| formula | case | functional | remark | quadrupole coupling C_Q of ¹¹⁵In [MHz] |
|---|---|---|---|---|
| low-density amorphous InGaZnO4 (5.24 g/cm³) | In atom (bonded to 5 O; to 4 O without the defect; 3.27 Å from the defect) at an O vacancy holding one H (charge +1; as H on metal; the missing O was bonded to 1 In, 1 Ga and 1 Zn; nearest metals Ga at 1.5 Å, Zn at 2.4 Å, In at 3.3 Å, Zn at 3.4 Å and Zn at 3.4 Å) | HSE06 on r²SCAN geometries | such values missed their lab check, which had only other elements; a learned potential made the glass | 276 |